Computed values

compound & space group & case & theory & remark & result \\
\hline
In2GaAs2Sb & P-3m1 & +2.25% shear strain between [0001] and [1-100] & PBEsol+D3 & - & density of states within about 0.2 eV of the Fermi energy 0.480 states/eV per atom \\
Ti$_3$Zn$_2$Ga & P$\bar{3}$m1 & - & HSE06 hybrid DFT & - & density of states within about 0.2 eV of the Fermi energy 0.545 states/eV per atom \\
MnRuNiAl & F$\bar{4}$3m & - & DFT-LDA & - & density of states within about 0.2 eV of the Fermi energy 0.795 states/eV per atom; mean carrier speed at the Fermi energy 1.673 10⁵ m/s; DOS spin polarization near E$_F$ 52.78 %; highest spin moment of any atom 3.027 Bohr magnetons \\
ErMnIr$_4$ & F$\bar{4}$3m & - & r2SCAN meta-GGA & not the ground state & density of states within about 0.2 eV of the Fermi energy 0.873 states/eV per atom; DOS spin polarization near E$_F$ -21.58 %; highest spin moment of any atom 4.297 Bohr magnetons \\
NiSn & P6$_3$/mmc & +1.5% strain applied along the [0001] axis & r2SCAN+SOC & - & density of states within about 0.2 eV of the Fermi energy 0.509 states/eV per atom; mean carrier speed at the Fermi energy 7.151 10⁵ m/s \\
VAlB & Cmcm & - & vdW-DF2 & - & density of states within about 0.2 eV of the Fermi energy 0.623 states/eV per atom \\
Hf$_4$Ru & I4/m & - & DFT (PBEsol) & - & density of states within about 0.2 eV of the Fermi energy 1.071 states/eV per atom; shear modulus (VRH average) 60.73 GPa; aggregate Young's modulus Y (VRH) 158.1 GPa; elastic stiffness coefficient c$_{11}$ 202.4 GPa; elastic stiffness coefficient c$_{12}$ 100.7 GPa; elastic stiffness coefficient c$_{13}$ 90.07 GPa \\
MgRh$_2$Al & P4/mmm & - & DFT-LDA & - & density of states within about 0.2 eV of the Fermi energy 0.295 states/eV per atom; mean carrier speed at the Fermi energy 7.302 10⁵ m/s \\
Ta3Ru4Cu & Pmmm & +1.5% uniaxial strain along [001] & HSE06 hybrid DFT & - & density of states within about 0.2 eV of the Fermi energy 0.101 states/eV per atom; strain energy per atom 3.083 meV atom⁻¹; σ$_{uniaxial}$ (tensile > 0) 4.406 GPa \\
TaMoC$_2$ & R3m & - & HSE06 hybrid DFT & - & density of states within about 0.2 eV of the Fermi energy 0.327 states/eV per atom; mean carrier speed at the Fermi energy 5.789 10⁵ m/s \\
PbSi$_3$C$_3$Sn & Pm & biaxial ε$_∥$ = -2%, (001) plane & r2SCAN meta-GGA & - & density of states within about 0.2 eV of the Fermi energy 0.298 states/eV per atom; strain energy per atom 10.54 meV atom⁻¹; mean in-plane stress (negative in compression) -5.349 GPa \\
AgNi$_4$Sn & F$\bar{4}$3m & - & TM & - & density of states within about 0.2 eV of the Fermi energy 1.051 states/eV per atom \\
PbSi$_3$CGe$_3$ & Amm2 & biaxial ε$_∥$ = +1.5%, (010) plane & r2SCAN meta-GGA & - & density of states within about 0.2 eV of the Fermi energy 0.242 states/eV per atom; strain energy per atom 2.511 meV atom⁻¹; mean in-plane stress (negative in compression) 1.458 GPa \\
Zr2NbCo2 & Immm & - & HSE06 hybrid DFT & - & density of states within about 0.2 eV of the Fermi energy 0.607 states/eV per atom; shear modulus (VRH average) 45.94 GPa; aggregate Young's modulus Y (VRH) 126.0 GPa; Poisson's ratio ν$_H$ in the Hill approximation 0.372; polycrystalline longitudinal sound velocity 5.355 km s⁻¹; aggregate shear-wave velocity V$_S$ 2.419 km s⁻¹ \\
ZrCuAg & I4mm & - & DFT (PBEsol) & - & density of states within about 0.2 eV of the Fermi energy 0.529 states/eV per atom; mean carrier speed at the Fermi energy 2.738 10⁵ m/s; shear modulus (VRH average) 25.98 GPa; aggregate Young's modulus Y (VRH) 73.24 GPa; elastic stiffness coefficient c$_{11}$ 140.4 GPa; elastic stiffness coefficient c$_{12}$ 139.5 GPa \\
ThSi2-type YSi$_2$ & I4$_1$/amd & - & HSE06 hybrid DFT & - & density of states within about 0.2 eV of the Fermi energy 0.324 states/eV per atom \\
PdTe$_5$ & Cmmm & at 1.5 gigapascals & r2SCAN meta-GGA & doubtful & density of states within about 0.2 eV of the Fermi energy 0.342 states/eV per atom \\
1T-PtTe$_2$ & - & -1% strain applied along the [11$\bar{2}$0] axis & HSE06 hybrid DFT & - & density of states within about 0.2 eV of the Fermi energy 0.311 states/eV per atom; mean carrier speed at the Fermi energy 5.353 10⁵ m/s; strain energy per atom 0.953 meV atom⁻¹; σ$_{uniaxial}$ (tensile > 0) -1.171 GPa \\
WVSi2 & P4mm & - & DFT-LDA & - & density of states within about 0.2 eV of the Fermi energy 0.514 states/eV per atom; mean carrier speed at the Fermi energy 3.471 10⁵ m/s \\
TaSi & Cmcm & - & WC & - & density of states within about 0.2 eV of the Fermi energy 0.517 states/eV per atom \\
BaMgAg$_2$ & R$\bar{3}$m & - & DFT (PBEsol) & - & density of states within about 0.2 eV of the Fermi energy 0.533 states/eV per atom; mean carrier speed at the Fermi energy 5.835 10⁵ m/s; shear modulus (VRH average) 17.70 GPa; aggregate Young's modulus Y (VRH) 45.66 GPa; elastic stiffness coefficient c$_{11}$ 74.70 GPa; elastic stiffness coefficient c$_{12}$ 32.23 GPa \\
MnFePtAl & F$\bar{4}$3m & - & DFT-LDA & - & density of states within about 0.2 eV of the Fermi energy 0.601 states/eV per atom; mean carrier speed at the Fermi energy 1.497 10⁵ m/s; DOS spin polarization near E$_F$ 87.10 %; highest spin moment of any atom 2.900 Bohr magnetons \\
CaAuAlSi2 & I-4m2 & - & HSE06 hybrid DFT & - & density of states within about 0.2 eV of the Fermi energy 0.174 states/eV per atom \\
Ga$_2$NSb & Pmc2$_1$ & at 2 gigapascals & SOGGA & - & density of states within about 0.2 eV of the Fermi energy 0.231 states/eV per atom \\
NiSiGe & Pmn21 & - & HSE06 hybrid DFT & - & density of states within about 0.2 eV of the Fermi energy 0.230 states/eV per atom \\
Ga4PNSb2 & Amm2 & - & DFT (PBEsol) & - & density of states within about 0.2 eV of the Fermi energy 0.323 states/eV per atom \\
LaAg$_2$Al$_3$ & P6/mmm & at the lattice parameters of LaPd$_2$Al$_3$ & DFT-LDA & - & density of states within about 0.2 eV of the Fermi energy 0.270 states/eV per atom \\
MoIrZn & P4mm & - & HSE06 hybrid DFT & - & density of states within about 0.2 eV of the Fermi energy 0.312 states/eV per atom; shear modulus (VRH average) 126.2 GPa; aggregate Young's modulus Y (VRH) 313.3 GPa; elastic stiffness coefficient c$_{11}$ 484.1 GPa; elastic stiffness coefficient c$_{12}$ 65.59 GPa; elastic stiffness coefficient c$_{13}$ 138.3 GPa \\
NiAuIn & Imma & - & r2SCAN+rVV10 & - & density of states within about 0.2 eV of the Fermi energy 0.453 states/eV per atom \\
InSb & P2$_1$/m & - & BEEF-vdW & doubtful & density of states within about 0.2 eV of the Fermi energy 0.458 states/eV per atom \\
Mo$_2$Co$_3$Pt & P$\bar{6}$m2 & - & HSE06 hybrid DFT & - & density of states within about 0.2 eV of the Fermi energy 0.660 states/eV per atom; DOS spin polarization near E$_F$ -17.70 %; highest spin moment of any atom 2.139 Bohr magnetons \\
Ti$_5$Al & Cmmm & - & TM & - & density of states within about 0.2 eV of the Fermi energy 1.243 states/eV per atom \\